Simulation summary

crystal & symmetry & case & theory & remark & result \\
\hline
Mg2 N3 Ta1 & C2/m, No. 12 & native N interstitial & r2SCAN with HSE06 band edges & - & unpaired electrons (charge +5) 0.00; unpaired electrons (charge +3) 0.00; unpaired electrons (charge +2) 1; unpaired electrons (charge +1) 2; unpaired electrons (charge -1) 0.00 \\
O6 Rh1 Sr4(101̄1) surface & R3̄c, No. 167 & top layer O, then 2 Sr, from the bulk band edges & r²SCAN & - & electron affinity 2.50 eV \\
Au3 In1(010) surface & Pmmn, No. 59 & top layer a half-occupied layer of Au, then AuIn & r²SCAN & - & surface energy 0.72 J/m2 \\
WMoS4 & P-6m2 & (0001) surface, ending in S over Mo, from the bulk band edges & HSE & - & ionization energy 5.58 eV \\
Cd1 K2 O2 & Pbcn, No. 60 & H at an interstitial site, at the allowed chemical potentials that minimize its formation energy & r2SCAN with HSE06 band edges & further charges may be stable & formation energy with Fermi level in mid gap 0.39 eV \\
Pb₀.₈₆₇Rh₀.₁₃₃Se & Fm3̄m, No. 225 & randomly mixed alloy & r2SCAN+rVV10 & The cell didn't keep the structure that is given, since its atoms moved up to 1.2 Å from their sites, so its values are those of a distorted form & mixing energy 51.6 meV/atom; interaction parameter 0.894 eV per shared site; net spin moment 0.03 μB/atom; density 8.26 g/cm³; volume above Vegard's law 1.2 % \\
Hf1 Mg1 Pd1 Zr1(100) surface & P4mm, No. 99 & top layer ZrPd, then MgHf & r²SCAN & - & work function 3.71 eV \\
double perovskite Ba₂InTaO₆(110) surface & - & top layer 2 O, then Ba₂InTaO₂, from the bulk band edges & HSE & - & ionization energy 7.04 eV \\
H8 Ir1 O8 Sr2(100) surface & P2₁/c, No. 14 & top layer H (out of OH), then O, H, O (out of OH) and Sr, from the bulk band edges & HSE & - & ionization energy 5.49 eV \\
Sr5Rh14B10 & Fmmm & (010) surface, ending in Sr5Rh4 over 5 B & r²SCAN & - & work function 3.63 eV \\
rock-salt NbC & - & neutral C vacancy, in the carbon-rich limit & r²SCAN & - & unrelaxed formation energy 0.73 eV; change of net moment 0.0 μB \\
Ga2 Mg1 N4 Si1 & I4̄2m, No. 121 & Mg antisite on the Ga site & r2SCAN with HSE06 band edges & further charges may be stable & transition level above valence band (0/-1) 0.78 eV; transition level below conduction band (0/-1) 3.42 eV \\